DFT results

Fe₆B₂Si (Immm, no. 71), neutral antisite silicon on the boron sublattice (9-fold site), supercell size: 36 atoms by PBEsol => DOS within ~0.4 eV of EF 1.044 states/eV per atom, spin polarization around the Fermi energy -8.36 %, cell spin magnetic moment 30.86 Bohr magnetons, largest on-site spin moment 1.803 Bohr magnetons
IrZnGa4 (I4/mcm) by LDA => DOS within ~0.4 eV of EF 0.425 states/eV per atom
Y₂IrRh (P4/mmm, no. 123), neutral antisite yttrium on the iridium sublattice, supercell size: 32 atoms by LDA => DOS within ~0.4 eV of EF 0.524 states/eV per atom
Ba₃SrMg₈ (R3m, no. 160) by r²SCAN => DOS within ~0.4 eV of EF 0.833 states/eV per atom
WMo₅N₆ (R32, no. 155) by LDA => DOS within ~0.4 eV of EF 0.557 states/eV per atom
Ta₂CoAl₃ (R3̄m, no. 166) by PBEsol => DOS within ~0.4 eV of EF 0.772 states/eV per atom
NbVW2 (F-43m), neutral Nb-on-W antisite (next to 4 V and 4 W), 32-atom cell by PBEsol => DOS within ~0.4 eV of EF 0.873 states/eV per atom
D03 Fe₃Ge, nickel substitutional on germanium, 1 in every 8 substituted by PBEsol => DOS within ~0.4 eV of EF 0.975 states/eV per atom, spin polarization around the Fermi energy -9.31 %, cell spin magnetic moment 43.83 Bohr magnetons, largest on-site spin moment 2.505 Bohr magnetons
MgPd5Zn2 (I4/mmm) by GAM => DOS within ~0.4 eV of EF 0.246 states/eV per atom
PdCu₄Sb (F4̄3m, no. 216), platinum substitutional on copper, 1 in every 16 substituted by r2SCAN+rVV10 => DOS within ~0.4 eV of EF 0.411 states/eV per atom
CaNi₄Sb₂ (P4₂/mnm, no. 136) by SOGGA11 => DOS within ~0.4 eV of EF 0.929 states/eV per atom
CrCo₃ (P4/mmm, no. 123) by r²SCAN => DOS within ~0.4 eV of EF 0.908 states/eV per atom, spin polarization around the Fermi energy -24.92 %, largest on-site spin moment 1.931 Bohr magnetons
Ti₆PtSn (Pm3̄, no. 200), neutral tin monovacancy, supercell size: 32 atoms by r2SCAN+SOC => DOS within ~0.4 eV of EF 1.138 states/eV per atom
L12 Pt₃Sn, palladium substitutional on tin, 1 in every 8 substituted by r²SCAN => DOS within ~0.4 eV of EF 0.584 states/eV per atom
MgY₂Pd₃Al₄ (P4̄m2, no. 115) by AM05 => DOS within ~0.4 eV of EF 0.584 states/eV per atom
Y4CuSeS2 (P2/m), Ta substituting for Y (next to 2 Cu, 3 S and 1 Se), 1 in 16 by r²SCAN => DOS within ~0.4 eV of EF 0.467 states/eV per atom
Sr₃Sn₅ (Cmcm, no. 63), indium substitutional on tin (11-fold site), 1 in every 20 substituted by HSE06 => DOS within ~0.4 eV of EF 0.357 states/eV per atom
In₂Al₂NAs₃ (Amm2, no. 38), neutral indium monovacancy (next to 2 As and 2 N), supercell size: 32 atoms by r2SCAN+D3(BJ) => DOS within ~0.4 eV of EF 0.320 states/eV per atom
Ta3NbTi2C6 (P3m1), neutral Ta vacancy (site 1 of 3), 48-atom cell by HSEsol => DOS within ~0.4 eV of EF 0.220 states/eV per atom
Mo₄AlS₈ (F4̄3m, no. 216) by HLE17 => DOS within ~0.4 eV of EF 0.443 states/eV per atom, spin polarization around the Fermi energy -34.96 %, largest on-site spin moment 0.247 Bohr magnetons
Ba₂Pt₈As (Cm, no. 8), neutral barium monovacancy, supercell size: 33 atoms by PBEsol => DOS within ~0.4 eV of EF 0.594 states/eV per atom
Nb₄BC₇ (P6̄m2, no. 187) by MS-B86bl => DOS within ~0.4 eV of EF 0.347 states/eV per atom
ZrV2Ge2 (P4/mbm) by AM05 => DOS within ~0.4 eV of EF 0.688 states/eV per atom
Zr₂Ir₃In₂ (R3̄m, no. 166) by HSE06 => DOS within ~0.4 eV of EF 0.222 states/eV per atom, polycrystalline shear modulus in the Voigt-Reuss-Hill approximation 62.07 GPa, modulus of elasticity (Hill average) 165.6 GPa, elastic modulus C11 274.7 GPa, elastic modulus C12 125.0 GPa, elastic modulus C13 110.5 GPa
TiMo₃Se₈ (P6̄m2, no. 187), neutral interstitial hydrogen, supercell size: 36 atoms by HSE06+D3(BJ) => DOS within ~0.4 eV of EF 0.166 states/eV per atom
YPdAl (Pnma, no. 62), neutral aluminum interstitial, supercell size: 24 atoms by optB88-vdW => DOS within ~0.4 eV of EF 0.559 states/eV per atom
6R-TaS₂ (R3m, no. 160), niobium substitutional on tantalum (site 2 of 2), 25% Nb doping by r2SCAN+D3(BJ) => DOS within ~0.4 eV of EF 0.519 states/eV per atom
Hf₃Zr₃C₂N₄ (P3m1, no. 156), oxygen substitutional on carbon (next to 6 Zr), 1 in every 6 substituted by optB88-vdW => DOS within ~0.4 eV of EF 0.272 states/eV per atom
ScMnGe (Pnma) by r²SCAN (remark: not the ground state) => DOS within ~0.4 eV of EF 0.628 states/eV per atom, spin polarization around the Fermi energy -34.09 %, largest on-site spin moment 3.836 Bohr magnetons
WMo₂VS₈ (P3m1, no. 156), antimony substitutional on sulfur (site 4 of 8), 1 in every 24 substituted by r2SCAN+D3(BJ)-ATM => DOS within ~0.4 eV of EF 0.168 states/eV per atom, spin polarization around the Fermi energy -7.66 %, cell spin magnetic moment 3.586 Bohr magnetons, largest on-site spin moment 1.008 Bohr magnetons
Nb₂Ru₃Al (P4/mmm, no. 123) by r²SCAN => DOS within ~0.4 eV of EF 0.762 states/eV per atom
TcSi (P2₁3, no. 198), lead substitutional on silicon, 1 in every 16 substituted by r2SCAN-L => DOS within ~0.4 eV of EF 0.715 states/eV per atom